DD-RSH-CAM predicts that an interstitial carbon atom in zinc blende ZnS has a distance between C and its nearest neighbor S in the -2 charge state of 1.76 Å.